Computed values

When ClInSb$_2$Se$_4$ in C2/m, no. 12 is calculated with r²SCAN+rVV10 with independent particles and HSE06's gap, where absorption reaches 1 per μm (remark: by direct transitions alone, 0.38 eV above the indirect gap), the optical absorption edge taken at α = 1 μm⁻¹ is 1.93 eV.
We ran r²SCAN with independent particles and G0W0's gap, where absorption reaches 1 per μm on baddeleyite-type titania (gap: G0W0, wavelength: 315, thickness: 500) (remark: by direct transitions alone, 0.04 eV above the indirect gap) and found that its optical absorption edge taken at α = 1 μm⁻¹ is 3.86 eV.
When As$_8$O$_{11}$ in P1, no. 1 is calculated with r²SCAN with independent particles and G0W0's gap, where absorption reaches 1 per μm (remark: by direct transitions alone, 0.25 eV above the indirect gap), the optical absorption edge taken at α = 1 μm⁻¹ is 3.79 eV.
When AsPSiZn in I2$_1$2$_1$2$_1$, no. 24 is calculated with r²SCAN+rVV10 with independent particles and HSE06's gap, where absorption reaches 1 per μm (remark: by direct transitions alone, 0.96 eV above the indirect gap), the optical absorption edge taken at α = 1 μm⁻¹ is 2.75 eV.
We ran r²SCAN+D4 with independent particles and r²SCAN+D4's gap, where absorption reaches 1 per μm on Br$_4$SeW in I4, no. 79 (remark: by direct transitions alone, 0.08 eV above the indirect gap) and found that its optical absorption edge taken at α = 1 μm⁻¹ is 1.55 eV.
When α-germanium monoselenide in Pnma, no. 62 is calculated with an independent-particle absorption spectrum (r²SCAN, shifted to HSE06's gap) (remark: by direct transitions alone, 0.51 eV above the indirect gap), the optical absorption edge taken at α = 1 μm⁻¹ is 1.65 eV.
We ran r²SCAN+rVV10 with independent particles and HSE06's gap, where absorption reaches 1 per μm on AgBa$_2$I$_2$P in P6$_3$/mmc, no. 194 and found that its optical absorption edge taken at α = 1 μm⁻¹ is 1.78 eV.
When Br$_2$ClNaO$_2$ in C2, no. 5 (gap: HSE06, wavelength: 589, thickness: 500) is calculated with r²SCAN with independent particles and HSE06's gap, where absorption reaches 1 per μm (remark: by direct transitions alone, 0.02 eV above the indirect gap), the optical absorption edge taken at α = 1 μm⁻¹ is 2.73 eV.
We ran r²SCAN+rVV10 with independent particles and HSE06's gap, where absorption reaches 1 per μm on As$_2$Ba$_2$Mg$_3$Si in P6$_3$/mmc, no. 194 (remark: by direct transitions alone, 0.61 eV above the indirect gap) and found that its optical absorption edge taken at α = 1 μm⁻¹ is 1.24 eV.
When LiSbSr in Pnma, no. 62 (gap: HSE06, wavelength: 589, thickness: 500) is calculated with r²SCAN+rVV10 with independent particles and HSE06's gap, where absorption reaches 1 per μm, the optical absorption edge taken at α = 1 μm⁻¹ is 1.75 eV.
When SnSe2 in P42/nmc is calculated with r²SCAN+rVV10 with independent particles and r²SCAN+rVV10's gap, where absorption reaches 1 per μm (remark: by direct transitions alone, 0.17 eV above the indirect gap), the optical absorption edge taken at α = 1 μm⁻¹ is 0.79 eV.
We ran r²SCAN with independent particles and HSE06's gap, where absorption reaches 1 per μm on Hg$_2$Mo$_2$O$_7$ in P$\bar{1}$, no. 2 and found that its optical absorption edge taken at α = 1 μm⁻¹ is 3.25 eV.
We ran r²SCAN+rVV10 with independent particles and HSE06's gap, where absorption reaches 1 per μm on enargite-type copper selenophosphate and found that its optical absorption edge taken at α = 1 μm⁻¹ is 1.17 eV.
When baddeleyite-type niobium oxynitride is calculated with r²SCAN with independent particles and HSE06's gap, where absorption reaches 1 per μm (remark: by direct transitions alone, 0.27 eV above the indirect gap), the optical absorption edge taken at α = 1 μm⁻¹ is 3.03 eV.
We ran r²SCAN with independent particles and HSE06's gap, where absorption reaches 1 per μm on NaCu3O2 in Ibam and found that its optical absorption edge taken at α = 1 μm⁻¹ is 2.45 eV.
When K16Si7O12 in P-43n is calculated with r²SCAN with independent particles and HSE06's gap, where absorption reaches 1 per μm, the optical absorption edge taken at α = 1 μm⁻¹ is 3.59 eV.
We ran r²SCAN+rVV10 with independent particles and r²SCAN+rVV10's gap, where absorption reaches 1 per μm on BeCs$_4$Sb$_2$ in R$\bar{3}$m, no. 166 (remark: by direct transitions alone, 0.38 eV above the indirect gap) and found that its optical absorption edge taken at α = 1 μm⁻¹ is 1.79 eV.
When Nb$_2$O$_7$Sn$_2$ in I4$_1$, no. 80 is calculated with r²SCAN with independent particles and HSE06's gap, where absorption reaches 1 per μm, the optical absorption edge taken at α = 1 μm⁻¹ is 1.93 eV.
When orthorhombic zinc germanium nitride is calculated with r²SCAN+rVV10 with independent particles and HSE06's gap, where absorption reaches 1 per μm, the optical absorption edge taken at α = 1 μm⁻¹ is 3.35 eV.
We ran an independent-particle absorption spectrum (r²SCAN, shifted to HSE06's gap) on I$_2$OTa in C2/m, no. 12 (remark: by direct transitions alone, 0.53 eV above the indirect gap) and found that its optical absorption edge taken at α = 1 μm⁻¹ is 2.20 eV.
We ran r²SCAN with independent particles and HSE06's gap, where absorption reaches 1 per μm on CaFHO in P2$_1$3, no. 198 (gap: HSE06, wavelength: 193, thickness: 500) and found that its optical absorption edge taken at α = 1 μm⁻¹ is 7.41 eV.
We ran r²SCAN+rVV10 with independent particles and HSE06's gap, where absorption reaches 1 per μm on F$_2$OP$_2$Si in P$\bar{1}$, no. 2 (remark: by direct transitions alone, 0.10 eV above the indirect gap) and found that its optical absorption edge taken at α = 1 μm⁻¹ is 1.52 eV.
We ran r²SCAN with independent particles and HSE06's gap, where absorption reaches 1 per μm on wurtzite boron phosphide in P6$_3$mc, no. 186 (remark: by direct transitions alone, 2.13 eV above the indirect gap) and found that its optical absorption edge taken at α = 1 μm⁻¹ is 3.84 eV.
When BaHgSe2 in Cmc21 is calculated with r²SCAN with independent particles and vdW-DF-cx's gap, where absorption reaches 1 per μm, the optical absorption edge taken at α = 1 μm⁻¹ is 0.95 eV.
We ran r²SCAN+rVV10 with independent particles and HSE06's gap, where absorption reaches 1 per μm on KCuHfSe3 in Cmcm (remark: by direct transitions alone, 0.08 eV above the indirect gap) and found that its optical absorption edge taken at α = 1 μm⁻¹ is 1.19 eV.
We ran r²SCAN with independent particles and HSE06's gap, where absorption reaches 1 per μm on LiBrO3·H2O in P1 (gap: HSE06, wavelength: 589, thickness: 500) (remark: by direct transitions alone, 0.60 eV above the indirect gap) and found that its optical absorption edge taken at α = 1 μm⁻¹ is 6.01 eV.
We ran r²SCAN with independent particles and HSE06's gap, where absorption reaches 1 per μm on CaCuNaO$_2$ in I4mm, no. 107 (gap: HSE06, wavelength: 589, thickness: 500) (remark: by direct transitions alone, 0.82 eV above the indirect gap) and found that its optical absorption edge taken at α = 1 μm⁻¹ is 3.91 eV.
We ran r²SCAN with independent particles and HSE06's gap, where absorption reaches 1 per μm on BaHgO$_2$ in P6$_3$22, no. 182 (remark: by direct transitions alone, 0.41 eV above the indirect gap) and found that its optical absorption edge taken at α = 1 μm⁻¹ is 4.21 eV.
When Ca$_2$F$_{10}$Hg$_3$Zn$_2$ in P$\bar{1}$, no. 2 is calculated with r²SCAN with independent particles and HSE06's gap, where absorption reaches 1 per μm (remark: by direct transitions alone, 0.32 eV above the indirect gap), the optical absorption edge taken at α = 1 μm⁻¹ is 3.35 eV.
We ran r²SCAN with independent particles and HSE06's gap, where absorption reaches 1 per μm on NbS2ICl in P-1 (gap: HSE06, wavelength: 1550, thickness: 500) (remark: by direct transitions alone, 0.51 eV above the indirect gap) and found that its optical absorption edge taken at α = 1 μm⁻¹ is 2.70 eV.
When Sr2SnTe3 in Imm2 (gap: HSE06, wavelength: 589, thickness: 500) is calculated with r²SCAN with independent particles and HSE06's gap, where absorption reaches 1 per μm, the optical absorption edge taken at α = 1 μm⁻¹ is 1.26 eV.
When Ca$_2$HfN$_4$Ti in Pmm2, no. 25 is calculated with r²SCAN+rVV10 with independent particles and HSE06's gap, where absorption reaches 1 per μm, the optical absorption edge taken at α = 1 μm⁻¹ is 2.18 eV.